GGA-PBEsol run on L10 VPt, (110) facet, 13.2 Å thick film finished: density of states within about 0.2 eV of the Fermi level = 0.982 states/eV per atom
SOGGA run on tetragonal Ti2MoGe2 [P4/mbm], (100) facet, 13.2 Å thick film finished: density of states within about 0.2 eV of the Fermi level = 0.724 states/eV per atom
r²SCAN run on monoclinic AuAgCuIn3 [C2/m], (110) facet, 14.1 Å thick film finished: density of states within about 0.2 eV of the Fermi level = 0.338 states/eV per atom
HSE06+D3(BJ) run on Bi3Te4 [R-3m], sheet, 1 layer finished: density of states within about 0.2 eV of the Fermi level = 0.439 states/eV per atom
HISS run on hexagonal Y2ScGa6 [P6/mmm], (10-10) facet, 12.7 Å thick film finished: density of states within about 0.2 eV of the Fermi level = 0.373 states/eV per atom
HSE run on tetragonal Sr2PdAg [P4/mmm], (110) facet, 5.3 Å thick film (remark: doubtful) finished: density of states within about 0.2 eV of the Fermi level = 0.411 states/eV per atom
r2SCAN+rVV10 run on rhombohedral Ag6Cu [R-3], (11-20) facet, 11.2 Å thick film finished: density of states within about 0.2 eV of the Fermi level = 0.295 states/eV per atom
r²SCAN run on tetragonal RhNi [I41/amd], (100) facet, 7.2 Å thick film (remark: doubtful: a missing or small moment may come from starting with too little spin, or none) finished: density of states within about 0.2 eV of the Fermi level = 1.760 states/eV per atom